Relaxed structures from a DFT study of Ta on Si's site at the Si core of the 30° Shockley partial in SiC (F-43m)

They can include metastable forms and reference structures, such as a clean host or a free molecule. Learned potentials proposed many of the starting structures, and made any amorphous part.

The defect in the perfect supercell (C288Si287Ta), relaxed in r2SCAN:
576
Lattice="16.0065 -15.0911 0 16.0065 15.0911 0 0 0 12.3218" pbc="T T T"
C 16.007 -13.204 0
Si 17.786 -12.576 0.001
C 12.449 -10.687 0.001
C 17.783 -10.69 0
Si 14.228 -10.059 0
Si 19.56 -10.064 0
C 8.892 -8.173 0
C 14.227 -8.174 0
C 19.558 -8.176 0
Si 21.332 -7.551 0.003
Si 10.671 -7.545 0
Si 16.004 -7.546 0
C 10.671 -5.659 0
C 16.003 -5.66 0
C 21.319 -5.661 0.008
Si 7.115 -5.03 0
Si 12.449 -5.031 0
Si 17.779 -5.03 0.001
Si 23.079 -5.026 0.032
C 7.115 -3.144 0
C 12.449 -3.145 0
C 17.783 -3.144 0
C 23.116 -3.141 0.002
C 28.461 -3.142 0.002
Si 3.561 -2.515 0
Si 8.893 -2.517 0
Si 14.227 -2.517 0
Si 19.558 -2.513 0.001
Si 24.88 -2.478 0.03
C 3.558 -0.629 0
C 8.893 -0.63 0
C 14.228 -0.63 0
C 19.562 -0.628 0
C 24.893 -0.607 0.009
C 30.238 -0.626 0.001
Si 0.005 0.002 0.001
Si 5.337 -0.002 0
Si 10.672 -0.004 0
Si 16.006 -0.001 0
Si 21.338 0.004 0.001
Si 26.68 0.012 0.004
C 5.335 1.885 0
C 10.672 1.883 0
C 16.007 1.886 0
C 21.341 1.888 0
C 26.677 1.892 0.001
Si 7.114 2.509 0
Si 12.451 2.508 0
Si 17.785 2.515 0
Si 23.118 2.521 0.001
Si 28.458 2.52 0.001
C 7.112 4.397 0
C 12.452 4.396 0.001
C 17.785 4.401 0
C 23.12 4.405 0.001
Si 8.891 5.016 0.003
Si 14.231 5.026 0.001
Si 19.564 5.031 0
Si 24.898 5.033 0.001
C 8.891 6.91 0.003
C 14.23 6.915 0.001
C 19.564 6.917 0
Si 10.681 7.497 0.019
Si 16.012 7.544 0.001
Si 21.343 7.547 0
C 16.012 9.432 0.002
C 21.344 9.432 0
Si 12.497 10.065 0.018
Si 17.792 10.061 0.001
C 17.788 11.947 0.001
Si 14.241 12.582 0.003
C 10.73 9.386 0.106
Si 15.118 -12.575 1.541
C 15.116 -10.69 1.54
C 20.452 -10.69 1.54
Si 11.56 -10.059 1.541
Si 16.894 -10.061 1.54
C 11.559 -8.174 1.541
C 16.893 -8.175 1.54
C 22.229 -8.175 1.54
Si 8.004 -7.544 1.541
Si 13.337 -7.545 1.54
Si 18.669 -7.547 1.542
C 8.004 -5.659 1.54
C 13.337 -5.66 1.54
C 18.665 -5.66 1.543
C 24.006 -5.66 1.545
Si 9.782 -5.031 1.54
Si 15.114 -5.031 1.54
Si 20.435 -5.029 1.548
C 4.448 -3.144 1.541
C 9.782 -3.145 1.54
C 15.116 -3.145 1.54
C 20.448 -3.143 1.542
C 25.787 -3.141 1.543
Si 6.227 -2.516 1.541
Si 11.56 -2.517 1.54
Si 16.893 -2.515 1.54
Si 22.221 -2.508 1.547
Si 27.571 -2.509 1.545
C 0.891 -0.628 1.541
C 6.226 -0.63 1.54
C 11.561 -0.631 1.54
C 16.895 -0.629 1.54
C 22.228 -0.625 1.542
C 27.567 -0.627 1.541
Si 2.671 0 1.541
Si 8.004 -0.003 1.54
Si 13.339 -0.004 1.54
Si 18.672 0.001 1.54
Si 24.002 0.015 1.549
Si 29.348 0.003 1.542
C 2.668 1.886 1.54
C 8.004 1.884 1.54
C 13.34 1.883 1.54
C 18.674 1.887 1.54
C 24.007 1.895 1.543
C 29.345 1.887 1.541
Si 4.447 2.513 1.54
Si 9.783 2.508 1.541
Si 15.118 2.513 1.54
Si 20.451 2.517 1.541
Si 25.787 2.521 1.542
C 9.784 4.397 1.542
C 15.119 4.4 1.54
C 20.453 4.403 1.54
C 25.788 4.404 1.541
Si 6.223 5.027 1.541
Si 11.566 5.013 1.546
Si 16.898 5.029 1.54
Si 22.231 5.033 1.541
C 16.898 6.916 1.541
C 22.232 6.918 1.54
Si 7.999 7.54 1.545
Si 13.349 7.538 1.545
Si 18.677 7.546 1.541
C 18.678 9.432 1.541
Si 15.135 10.062 1.547
Si 20.456 10.061 1.541
C 15.122 11.947 1.542
Si 16.902 12.578 1.542
Si 25.779 -5.026 1.586
C 11.571 6.898 1.553
C 13.359 9.429 1.553
C 16.007 -13.205 3.081
Si 17.785 -12.576 3.081
C 12.449 -10.689 3.081
C 17.784 -10.69 3.08
Si 14.227 -10.06 3.081
Si 19.562 -10.062 3.081
C 8.892 -8.173 3.081
C 14.226 -8.175 3.081
C 19.562 -8.175 3.08
Si 10.67 -7.545 3.081
Si 16.004 -7.546 3.081
Si 21.338 -7.547 3.081
C 10.67 -5.659 3.08
C 16.002 -5.66 3.081
C 21.337 -5.659 3.081
Si 7.116 -5.03 3.081
Si 12.448 -5.031 3.08
Si 17.777 -5.03 3.082
Si 23.111 -5.028 3.088
C 7.115 -3.144 3.081
C 12.449 -3.145 3.08
C 17.782 -3.144 3.081
C 23.117 -3.142 3.082
C 28.458 -3.144 3.081
Si 3.561 -2.515 3.081
Si 8.894 -2.517 3.08
Si 14.227 -2.517 3.08
Si 19.557 -2.512 3.082
Si 24.893 -2.507 3.087
C 3.559 -0.628 3.081
C 8.893 -0.63 3.08
C 14.228 -0.631 3.08
C 19.561 -0.627 3.081
C 24.897 -0.624 3.082
C 30.235 -0.629 3.081
Si 0.002 0.001 3.081
Si 5.337 -0.001 3.081
Si 10.672 -0.004 3.081
Si 16.005 -0.001 3.08
Si 21.337 0.005 3.082
Si 26.677 0.004 3.083
C 5.336 1.886 3.08
C 10.672 1.883 3.081
C 16.007 1.885 3.08
C 21.34 1.889 3.081
C 26.677 1.888 3.081
Si 7.114 2.513 3.081
Si 12.452 2.507 3.082
Si 17.785 2.515 3.08
Si 23.117 2.522 3.083
Si 28.456 2.517 3.081
C 7.114 4.401 3.08
C 12.454 4.393 3.084
C 17.786 4.401 3.08
C 23.119 4.405 3.082
Si 8.893 5.026 3.081
Si 14.232 5.025 3.082
Si 19.564 5.031 3.081
Si 24.898 5.033 3.081
C 8.894 6.916 3.081
C 14.233 6.913 3.083
C 19.565 6.917 3.081
Si 10.673 7.538 3.086
Si 16.013 7.544 3.082
Si 21.343 7.547 3.081
C 10.676 9.43 3.096
C 16.015 9.431 3.084
C 21.344 9.433 3.081
Si 12.457 10.062 3.087
Si 17.793 10.061 3.082
C 17.788 11.947 3.081
Si 14.233 12.578 3.082
Si 15.118 -12.575 4.621
C 15.117 -10.69 4.621
C 20.453 -10.69 4.62
Si 11.559 -10.06 4.621
Si 16.895 -10.061 4.621
C 11.559 -8.174 4.621
C 16.894 -8.175 4.62
C 22.231 -8.174 4.62
Si 8.003 -7.544 4.621
Si 13.337 -7.546 4.621
Si 18.671 -7.546 4.62
C 8.004 -5.659 4.621
C 13.336 -5.66 4.621
C 18.67 -5.659 4.62
C 24.008 -5.659 4.621
Si 9.782 -5.031 4.621
Si 15.113 -5.031 4.62
Si 20.445 -5.029 4.621
Si 25.785 -5.028 4.621
C 4.449 -3.144 4.621
C 9.782 -3.145 4.621
C 15.115 -3.145 4.62
C 20.449 -3.143 4.621
C 25.787 -3.142 4.621
Si 6.227 -2.515 4.621
Si 11.56 -2.517 4.621
Si 16.892 -2.515 4.62
Si 22.224 -2.51 4.621
Si 27.568 -2.512 4.621
C 0.89 -0.629 4.621
C 6.226 -0.629 4.621
C 11.561 -0.631 4.62
C 16.894 -0.629 4.62
C 22.229 -0.626 4.621
C 27.567 -0.628 4.621
Si 2.67 0 4.621
Si 8.005 -0.002 4.621
Si 13.34 -0.005 4.621
Si 18.671 0.002 4.621
Si 24.005 0.007 4.621
Si 29.347 0.002 4.621
C 2.668 1.886 4.621
C 8.004 1.886 4.62
C 13.341 1.881 4.621
C 18.673 1.887 4.621
C 24.008 1.89 4.621
C 29.345 1.887 4.621
Si 4.447 2.514 4.621
Si 9.783 2.511 4.62
Si 15.119 2.512 4.621
Si 20.45 2.518 4.621
Si 25.787 2.518 4.621
C 9.783 4.4 4.621
C 15.12 4.399 4.621
C 20.452 4.403 4.621
C 25.787 4.403 4.621
Si 6.224 5.028 4.62
Si 11.563 5.023 4.621
Si 16.899 5.029 4.621
Si 22.23 5.034 4.621
C 11.565 6.912 4.621
C 16.9 6.915 4.621
C 22.231 6.919 4.621
Si 8.001 7.544 4.621
Si 13.344 7.542 4.621
Si 18.678 7.545 4.621
C 13.345 9.43 4.621
C 18.68 9.432 4.621
Si 15.126 10.061 4.621
Si 20.458 10.061 4.621
C 15.12 11.947 4.621
Si 16.9 12.577 4.621
C 10.675 9.429 6.146
C 16.007 -13.205 6.161
Si 17.786 -12.576 6.161
C 12.449 -10.689 6.161
C 17.784 -10.69 6.161
Si 14.227 -10.06 6.161
Si 19.562 -10.062 6.16
C 8.892 -8.173 6.161
C 14.226 -8.175 6.161
C 19.562 -8.175 6.16
Si 10.671 -7.545 6.161
Si 16.003 -7.546 6.16
Si 21.338 -7.546 6.159
C 10.67 -5.659 6.161
C 16.002 -5.66 6.16
C 21.337 -5.659 6.16
Si 7.116 -5.03 6.161
Si 12.448 -5.031 6.161
Si 17.777 -5.03 6.159
Si 23.111 -5.028 6.154
C 7.115 -3.144 6.161
C 12.449 -3.145 6.161
C 17.782 -3.144 6.16
C 23.118 -3.142 6.16
C 28.458 -3.145 6.161
Si 3.561 -2.515 6.161
Si 8.894 -2.517 6.161
Si 14.227 -2.517 6.161
Si 19.557 -2.512 6.159
Si 24.893 -2.507 6.154
C 3.559 -0.628 6.161
C 8.893 -0.63 6.161
C 14.228 -0.631 6.161
C 19.561 -0.627 6.16
C 24.896 -0.624 6.16
C 30.235 -0.629 6.161
Si 0.002 0.001 6.161
Si 5.337 -0.001 6.161
Si 10.672 -0.004 6.16
Si 16.005 -0.001 6.161
Si 21.337 0.005 6.16
Si 26.677 0.004 6.16
C 5.336 1.886 6.161
C 10.672 1.884 6.16
C 16.007 1.885 6.161
C 21.34 1.889 6.161
C 26.677 1.888 6.161
Si 7.114 2.512 6.16
Si 12.452 2.507 6.159
Si 17.785 2.515 6.161
Si 23.117 2.522 6.159
Si 28.456 2.517 6.161
C 7.114 4.401 6.16
C 12.454 4.394 6.158
C 17.786 4.401 6.162
C 23.119 4.406 6.161
Si 8.893 5.026 6.16
Si 14.232 5.025 6.16
Si 19.564 5.031 6.162
Si 24.898 5.033 6.161
C 8.894 6.916 6.16
C 14.233 6.913 6.159
C 19.565 6.917 6.162
Si 10.673 7.538 6.155
Si 16.013 7.544 6.16
Si 21.343 7.547 6.162
C 16.016 9.431 6.158
C 21.344 9.433 6.162
Si 12.457 10.061 6.156
Si 17.794 10.061 6.16
C 17.788 11.947 6.161
Si 14.233 12.578 6.16
Si 15.118 -12.575 7.701
C 15.116 -10.69 7.701
C 20.452 -10.69 7.701
Si 11.56 -10.059 7.701
Si 16.894 -10.061 7.701
C 11.559 -8.174 7.701
C 16.893 -8.175 7.7
C 22.23 -8.175 7.701
Si 8.004 -7.544 7.702
Si 13.337 -7.545 7.701
Si 18.669 -7.547 7.699
C 8.004 -5.659 7.702
C 13.337 -5.66 7.701
C 18.666 -5.66 7.698
C 24.007 -5.659 7.698
Si 9.782 -5.031 7.701
Si 15.114 -5.031 7.701
Si 20.436 -5.029 7.693
Si 25.78 -5.023 7.656
C 4.448 -3.144 7.701
C 9.782 -3.145 7.701
C 15.116 -3.145 7.701
C 20.448 -3.143 7.699
C 25.788 -3.14 7.697
Si 6.227 -2.516 7.701
Si 11.56 -2.517 7.701
Si 16.893 -2.515 7.701
Si 22.221 -2.508 7.694
Si 27.571 -2.509 7.696
C 0.891 -0.628 7.701
C 6.226 -0.63 7.701
C 11.561 -0.631 7.701
C 16.895 -0.629 7.701
C 22.228 -0.625 7.7
C 27.567 -0.627 7.702
Si 2.671 0 7.701
Si 8.004 -0.003 7.701
Si 13.339 -0.004 7.701
Si 18.672 0.001 7.701
Si 24.002 0.016 7.693
Si 29.348 0.003 7.701
C 2.668 1.886 7.701
C 8.004 1.884 7.7
C 13.34 1.883 7.701
C 18.674 1.887 7.702
C 24.007 1.895 7.699
C 29.345 1.887 7.702
Si 4.447 2.513 7.701
Si 9.783 2.509 7.7
Si 15.118 2.513 7.701
Si 20.451 2.517 7.701
Si 25.787 2.521 7.7
C 9.783 4.397 7.699
C 15.119 4.4 7.701
C 20.453 4.403 7.702
C 25.788 4.404 7.701
Si 6.223 5.027 7.7
Si 11.566 5.013 7.695
Si 16.898 5.029 7.702
Si 22.231 5.033 7.702
C 11.57 6.899 7.689
C 16.898 6.916 7.702
C 22.232 6.918 7.702
Si 7.999 7.54 7.696
Si 13.349 7.539 7.697
Si 18.677 7.546 7.702
C 13.36 9.429 7.689
C 18.678 9.432 7.701
Si 15.136 10.062 7.696
Si 20.456 10.061 7.702
C 15.123 11.947 7.7
Si 16.902 12.578 7.7
C 10.735 9.391 9.136
C 16.007 -13.204 9.241
Si 17.786 -12.576 9.241
C 12.449 -10.687 9.242
C 17.784 -10.69 9.241
Si 14.228 -10.059 9.241
Si 19.56 -10.064 9.241
C 8.892 -8.173 9.242
C 14.227 -8.174 9.241
C 19.558 -8.176 9.24
Si 21.332 -7.552 9.237
Si 10.671 -7.545 9.242
Si 16.004 -7.546 9.241
C 10.671 -5.659 9.241
C 16.003 -5.66 9.241
C 21.32 -5.661 9.233
Si 7.115 -5.03 9.242
Si 12.449 -5.031 9.241
Si 17.779 -5.03 9.24
Si 23.079 -5.025 9.212
C 7.115 -3.144 9.242
C 12.449 -3.145 9.241
C 17.783 -3.144 9.241
C 23.116 -3.141 9.239
C 28.462 -3.14 9.239
Si 3.561 -2.515 9.242
Si 8.893 -2.517 9.241
Si 14.227 -2.517 9.241
Si 19.558 -2.513 9.24
Si 24.88 -2.477 9.21
C 3.558 -0.629 9.241
C 8.893 -0.63 9.241
C 14.228 -0.631 9.241
C 19.562 -0.628 9.241
C 24.892 -0.606 9.233
C 30.238 -0.626 9.242
Si 0.005 0.003 9.241
Si 5.337 -0.002 9.241
Si 10.672 -0.004 9.241
Si 16.006 -0.001 9.241
Si 21.338 0.004 9.241
Si 26.679 0.012 9.238
C 5.335 1.885 9.241
C 10.672 1.883 9.241
C 16.007 1.885 9.242
C 21.341 1.888 9.242
C 26.677 1.892 9.241
Si 7.114 2.509 9.241
Si 12.451 2.508 9.241
Si 17.785 2.515 9.242
Si 23.118 2.521 9.241
Si 28.458 2.52 9.241
C 7.113 4.397 9.241
C 12.452 4.396 9.24
C 17.785 4.401 9.242
C 23.12 4.405 9.242
Si 8.892 5.016 9.239
Si 14.231 5.026 9.241
Si 19.564 5.031 9.242
Si 24.898 5.033 9.242
C 8.892 6.911 9.24
C 14.23 6.915 9.241
C 19.564 6.917 9.242
Si 10.682 7.499 9.224
Si 16.012 7.544 9.242
Si 21.343 7.547 9.242
C 16.012 9.432 9.241
C 21.344 9.432 9.242
Si 12.499 10.067 9.223
Si 17.792 10.061 9.242
C 17.788 11.947 9.242
Si 14.241 12.582 9.239
Si 15.121 -12.572 10.782
C 15.118 -10.687 10.782
C 20.447 -10.696 10.781
Si 11.56 -10.058 10.782
Si 16.895 -10.06 10.782
C 11.56 -8.174 10.782
C 16.894 -8.175 10.781
C 22.214 -8.192 10.781
Si 8.004 -7.544 10.782
Si 13.338 -7.545 10.782
Si 18.669 -7.547 10.781
C 8.004 -5.659 10.782
C 13.338 -5.66 10.781
C 18.668 -5.66 10.781
C 23.887 -5.705 10.785
Si 9.782 -5.031 10.782
Si 15.114 -5.031 10.781
Si 20.439 -5.029 10.782
Ta 25.788 -5.028 10.781
C 4.448 -3.144 10.782
C 9.782 -3.145 10.782
C 15.116 -3.145 10.781
C 20.45 -3.144 10.781
C 25.79 -3.011 10.779
Si 6.227 -2.516 10.782
Si 11.56 -2.517 10.781
Si 16.893 -2.515 10.781
Si 22.222 -2.509 10.782
Si 27.605 -2.478 10.781
C 0.891 -0.629 10.782
C 6.225 -0.63 10.782
C 11.561 -0.631 10.781
C 16.895 -0.629 10.781
C 22.23 -0.626 10.782
C 27.578 -0.607 10.783
Si 2.67 -0.001 10.782
Si 8.004 -0.003 10.781
Si 13.339 -0.003 10.781
Si 18.672 0.001 10.782
Si 24.003 0.013 10.782
Si 29.358 0.014 10.783
C 2.667 1.885 10.782
C 8.004 1.884 10.781
C 13.34 1.883 10.781
C 18.674 1.887 10.782
C 24.008 1.893 10.782
C 29.349 1.894 10.782
Si 4.444 2.51 10.782
Si 9.782 2.508 10.781
Si 15.118 2.513 10.782
Si 20.451 2.517 10.782
Si 25.788 2.521 10.782
C 9.782 4.397 10.782
C 15.118 4.4 10.782
C 20.453 4.403 10.782
C 25.788 4.404 10.782
Si 6.216 5.014 10.781
Si 11.564 5.016 10.782
Si 16.898 5.029 10.782
Si 22.231 5.033 10.782
C 11.563 6.91 10.782
C 16.897 6.916 10.782
C 22.232 6.918 10.782
Si 7.981 7.498 10.783
Si 13.347 7.539 10.782
Si 18.677 7.546 10.782
C 13.345 9.431 10.782
C 18.677 9.432 10.782
Si 15.132 10.062 10.782
Si 20.456 10.061 10.782
C 15.121 11.948 10.782
Si 16.903 12.578 10.782
